{"formula": "gaseous Ru(CO)2(NH3)⁺", "case": "doublet, cation of: amminedicarbonylruthenium", "xc": "ωB97X-D3(BJ)", "charge on the Ru atom from Hirshfeld population analysis (HPA) [e]": 0.53, "minimum Hirshfeld fragment charge of one carbonyl ligand [e]": 0.06, "highest net charge on an individual carbonyl ligand from Hirshfeld population analysis [e]": 0.08, "Hirshfeld ligand charge q(NH₃) [e]": 0.34, "integrated spin density on the Ru atom (Hirshfeld partitioning)": 0.98, "min. Hirshfeld spin pop., single carbonyl ligand": 0.00}
{"formula": "gaseous Ru(cod)(CO)2⁻", "case": "doublet, anion of: dicarbonyl(1,5-cyclooctadiene)ruthenium", "xc": "ωB97X-D3(BJ)", "charge on the Ru atom from Hirshfeld population analysis (HPA) [e]": 0.22, "Hirshfeld charge on the 1,5-cyclooctadiene ligand [e]": -0.67, "minimum Hirshfeld fragment charge of one carbonyl ligand [e]": -0.28, "highest net charge on an individual carbonyl ligand from Hirshfeld population analysis [e]": -0.27, "integrated spin density on the Ru atom (Hirshfeld partitioning)": 0.25, "Hirshfeld spin population on the 1,5-cyclooctadiene ligand": 0.31}